Simulation summary

cubic AlIr (Pm-3m, no. 221), substrate-free layer, 1.06 nm thick, parallel to the (110) plane, 5 atomic layers, with 7.9 Cl atoms/nm² adsorbed in an ordered layer on the top face by DFT (r2SCAN) (remark: this method missed its lab check on elements' work functions) => work function (mean of the top and bottom faces) 5.17 eV
cubic TiN (titanium nitride) (Fm-3m, no. 225), free-standing [100] NW (diameter 0.59 nm), 12 atoms per repeat, as Ti6N6 by RPBE on rescaled r2SCAN geometries (remark: this method missed its lab check on elements' work functions) => work function 2.60 eV
CH3/Rh(111), 1.01 nm² cell by rev-vdW-DF2 => work function (7.0 per nm²) 4.25 eV, mean Bader charge per adsorbate (7.0 per nm²) -0.21 e, work function (7.9 per nm²) 4.34 eV, mean Bader charge per adsorbate (7.9 per nm²) -0.20 e, work function (8.9 per nm²) 4.54 eV, mean Bader charge per adsorbate (8.9 per nm²) -0.18 e
NH3/Ru(10-11), 0.93 nm² cell by rev-vdW-DF2 => work function (1.1 per nm²) 4.20 eV, mean Bader charge per adsorbate (1.1 per nm²) 0.14 e, work function (2.2 per nm²) 3.43 eV, mean Bader charge per adsorbate (2.2 per nm²) 0.11 e, work function (3.2 per nm²) 2.91 eV, mean Bader charge per adsorbate (3.2 per nm²) 0.08 e
an adlayer of atomic O on Ir(211), 1.09 nm² cell by rev-vdW-DF2 (remark: the surface itself rearranges) => work function (18.3 per nm²) 7.20 eV, mean Bader charge per adsorbate (18.3 per nm²) -0.70 e
pseudomorphic Au/Rh(100), 2 monolayers by r2SCAN+rVV10 => work function 5.33 eV, shortest distance from the first layer to substrate Rh 2.86 Å, Bader charge per atom of the first layer -0.05 e, magnitude of the top layer's Hirshfeld spin moment per atom 0.00 μB, top layer's d-band centre relative to the Fermi level -3.66 eV
Co/Si-terminated CoSi2(110) with an adlayer of Si atoms, 1.21 nm² cell by rev-vdW-DF2 (remark: at best metastable in rev-vdW-DF2) => work function (16.5 per nm²) 4.36 eV, mean Bader charge per adsorbate (16.5 per nm²) 0.04 e
Mo(110), with half a layer of O in threefold hollows (2×1), 1.12 nm² cell by RPBE//r2SCAN+rVV10 => work function 4.89 eV
CH3 adsorbate layer on the Al-terminated (110) surface of γ-TiAl, 1.37 nm² cell by rev-vdW-DF2 => work function (0.7 per nm²) 4.44 eV, mean Bader charge per adsorbate (0.7 per nm²) -0.73 e
CoAl (Pm-3m), free-standing 0.8 nm thick (110) film, 4 atomic layers, with 8.9 N atoms/nm² adsorbed in an ordered layer on the top face by RPBE on rescaled PBEsol geometries (remark: this method missed its lab check on elements' work functions) => work function (mean of the top and bottom faces) 5.01 eV
pseudomorphic V on Ir(111), 1 monolayer by r2SCAN+rVV10 => work function 4.36 eV, shortest distance from the first layer to substrate Ir 2.57 Å, Bader charge per atom of the first layer 0.50 e, magnitude of the top layer's Hirshfeld spin moment per atom 1.20 μB, top layer's d-band centre relative to the Fermi level 0.40 eV
Si-terminated hexagonal MoSi2(10-11) surface with a layer of adsorbed N atoms, 1.07 nm² cell by rev-vdW-DF2 => work function (0.9 per nm²) 5.14 eV, mean Bader charge per adsorbate (0.9 per nm²) -1.91 e